First-principles data

Calculations on TeSe2 (Ama2) (light: 520, lifetime: 1, gap: HSE06, bands: semilocal) with AMSET (on r2SCAN's bands) yield an electron mobility μn in the solar cell of 29.6 cm²/Vs and a hole drift mobility in the PV cell of 13.8 cm²/Vs.
With r2SCAN+U, we obtain for manganese iron fluoride (Mn2FeF6) (P4_2/mnm) a volume of 12.9 Å³/atom.
Calculations on the Fe-Co-Ni compound Fe3Co2Ni (P-3m1) with r2SCAN+rVV10 yield a formation energy of -0.12 eV per atom.
With r2SCAN+U+rVV10, we obtain for Co3O2(TeO3) (P-1) a formation energy of -1.14 eV per atom.
Calculations on thallium tungsten selenide (Tl2WSe4) (C2) with r2SCAN yield a D_calc of 7.50 g/cm3 and a cohesion energy of 3.62 eV per atom.
Calculations on the (110) surface of Rb2K3Ag4TbCu4F32 (P4) with r2SCAN (remark: may be polar) yield a specific surface energy of 0.32 J/m2.
Calculations on zinc cobalt hafnium oxide (ZnCo2HfO6) (P2_1) with r2SCAN+U yield a formation energy of -2.08 eV per atom.
Calculations on beryllium tungsten nitride (BeW2N4) (R3m) with r2SCAN yield a D_calc of 11.18 g/cm3, an energy above the convex hull of competing phases of 86 meV/atom and a cohesion energy of 6.19 eV per atom.
With r2SCAN, we obtain for RbLi(NO3)2 (R-3) a volume of 13.2 Å³/atom.
With r2SCAN+rVV10, we obtain for CuZnCoFeS4 (P2_1) a D_calc of 4.22 g/cm3, an energy above the convex hull of competing phases of 79 meV/atom, a cohesion energy of 4.06 eV per atom and a DOS at the Fermi level of 0.20 per eV per atom.
Calculations on Y2TaPdS6 (P21/c) with r2SCAN+rVV10 yield a volume of 19.7 Å³/atom.
With r2SCAN, we obtain for the Pt-Zn-Sn compound Pt3Zn5Sn2 (P4/mmm) a D_calc of 11.22 g/cm3, an energy above the convex hull of competing phases of 245 meV/atom, a cohesion energy of 3.33 eV per atom and a DOS at the Fermi level of 0.31 per eV per atom.
With r2SCAN, we obtain for CsClO4 (I41/amd) a magnetic moment per atom of 0.00 Bohr magnetons per atom.
With r2SCAN+rVV10, we obtain for zirconium tantalum sulfide (Zr3TaS8) (R-3m) an average voltage vs. Li down to 0.05 V of 1.03 V, a lithium storage capacity with a lower cutoff voltage of 0.05 V of 603 mAh/g and a ΔV/V0 after Li uptake to a lower cutoff of 0.05 V of 70 %.
Calculations on SrBiCdFeO6 (P21) (gap: HSE06, wavelength: 589, thickness: 500) with r2SCAN+U with independent particles and HSE06's gap yield a polarization-dependent absorption edge shift of 0.18 eV, an absorption coefficient at 589 nm of 0.06 per μm, a theoretical maximum solar cell efficiency for a film 500 nm thick of 10.8 % and an IPA optical dielectric constant of 5.53.
Calculations on the Fe-Co-Pt compound Fe11Co2Pt3 (Pm-3m) with r2SCAN yield a D_calc of 10.82 g/cm3, an energy above the convex hull of competing phases of 29 meV/atom, a cohesion energy of 5.05 eV per atom and a DOS at the Fermi level of 0.60 per eV per atom.